{"formula": "Fe5PdPt6", "sg": "Immm, orthorhombic", "xc": "SevenNet-l3i5 (machine-learned potential)", "cell volume per atom [A^3/atom]": 14}